formula  space group  case  theory  density of states within about 0.4 eV of the Fermi level [states/eV per atom]
Ni-Cu-Al compound NiCu<sub>2</sub>Al  No. 119  neutral copper vacancy (site 1 of 2), 32-atom host supercell  rVV10  0.411
Sr2AgCu3As4  C222  -  HISS  0.224